Calculated properties

At the r²SCAN level, AuTaN2 (R-3m) shows a density of 12.57 g/cm³, a mean distance to the nearest neighbour of 2.074 Å, a lattice constant a of 3.151 Å, a lattice constant c of 18.70 Å and a mean distance from the Au site to its 2 nearest neighbours of 2.065 Å.
In experiments on Ti (P6/mmm), a = 4.625, c = 2.813 Å (ω). In experiments on Ti (α (hcp), P63/mmc), the density is 4.54 g/cm³ (293 K). According to GGA-PBEsol, omega-Ti has a density of 4.825 g/cm³, a mean distance to the nearest neighbour of 2.671 Å, a lattice constant a of 4.515 Å, a lattice constant c of 2.800 Å and a shortest distance from Ti to another atom of 2.607 Å.
At the r²SCAN level, Sc2Mg (P6_3/mmc) shows a density of 2.613 g/cm³, a mean distance to the nearest neighbour of 3.037 Å, a lattice constant a of 5.105 Å, a lattice constant c of 6.432 Å and a mean distance from the Mg site to its 11 nearest neighbours of 3.220 Å.
In experiments on LaAlO3 (R-3c), the density is 6.51 g/cm³ (pseudocubic perovskite, single crystal, 298 K) and a = 3.79 Å (rhombohedrally distorted perovskite, pseudo-cubic cell). According to GGA-PBE, rhombohedral LaAlO3 (R-3c) has a density of 6.373 g/cm³, a mean distance to the nearest neighbour of 2.036 Å, a lattice constant a of 5.411 Å, a lattice constant c of 13.19 Å and a mean distance from the La site to its 3 nearest neighbours of 2.493 Å.
At the GGA-PBEsol level, ordered Ga0.5Al0.5Sb (P-4m2) shows a density of 4.879 g/cm³, a mean distance to the nearest neighbour of 2.657 Å, a lattice constant a of 4.349 Å, a lattice constant c of 12.25 Å and a mean distance from the Sb site to its 4 nearest neighbours of 2.659 Å.
According to GGA-PBEsol, Ba2RuTaO6 (P4/mmm) has a density of 8.232 g/cm³, a mean distance to the nearest neighbour of 2.148 Å, a lattice constant a of 4.047 Å, a lattice constant c of 8.037 Å and a mean distance from the Ru site to its 6 nearest neighbours of 2.036 Å.
When Ni2Ge (P63/mmc) is measured, a = 3.96 Å (NiAs type). According to GGA-PBEsol, Ni2Ge (P63/mmc) has a density of 9.203 g/cm³, a mean distance to the nearest neighbour of 2.365 Å, a lattice constant a of 3.975 Å, a lattice constant c of 5.011 Å and a mean distance from the Ni site to its first shell of neighbours of 2.559 Å.
At the r²SCAN level, CsNSe (Amm2) shows a density of 4.419 g/cm³, a mean distance to the nearest neighbour of 2.173 Å, a lattice constant a of 3.769 Å, a lattice constant b of 6.134 Å, a lattice constant c of 7.344 Å and a mean distance from the Se site to its first shell of neighbours of 1.709 Å.
At the GGA-PBE level, ordered TaGe0.5Sn0.5 (P3m1) shows a density of 10.41 g/cm³, a mean distance to the nearest neighbour of 2.758 Å, a lattice constant a of 3.191 Å, a lattice constant c of 10.01 Å and a mean distance from the Ta site to its first shell of neighbours of 2.761 Å.
According to GGA-PBEsol, ZrGeSi2O8 (C2) has a density of 2.852 g/cm³, a mean distance to the nearest neighbour of 1.673 Å, a lattice constant a of 7.428 Å, a lattice constant b of 7.396 Å, a β of the conventional cell of 91.05 ° and a mean distance from the Zr site to its 4 nearest neighbours of 1.941 Å.
According to GGA-PBE, PdCoPt3Ni3 (Pmm2) has a density of 14.33 g/cm³, a mean distance to the nearest neighbour of 2.605 Å, a lattice constant a of 3.761 Å, a lattice constant b of 3.814 Å, a lattice constant c of 7.485 Å and a mean distance from the Pd site to its 12 nearest neighbours of 2.710 Å.
According to GGA-PBEsol, PbCaZrSnO6 (F-43m) has a density of 6.746 g/cm³, a mean distance to the nearest neighbour of 2.205 Å and a lattice constant a of 8.167 Å.
According to rev-vdW-DF2, MgSnS2 (P-6m2) has a density of 2.938 g/cm³, a mean distance to the nearest neighbour of 2.509 Å, a lattice constant a of 4.025 Å, a lattice constant c of 16.69 Å and a mean distance from the Mg site to its 3 nearest neighbours of 2.337 Å.
At the GGA-PBE level, Ti2P4S (P-6m2) shows a density of 2.728 g/cm³, a mean distance to the nearest neighbour of 2.353 Å, a lattice constant a of 4.209 Å, a lattice constant c of 9.990 Å and a mean distance from the S site to its 3 nearest neighbours of 2.430 Å.
According to GGA-PBE, Cu2In (Amm2) has a density of 8.437 g/cm³, a mean distance to the nearest neighbour of 2.671 Å, a lattice constant a of 4.248 Å, a lattice constant b of 3.037 Å, a lattice constant c of 14.76 Å and a mean distance from the Cu site to its 12 nearest neighbours of 2.812 Å.
According to GGA-PBE, K2NbSbO6 (Fm-3m) has a density of 4.971 g/cm³, a mean distance to the nearest neighbour of 2.172 Å, a lattice constant a of 8.039 Å and a mean distance from the K site to its first shell of neighbours of 2.842 Å.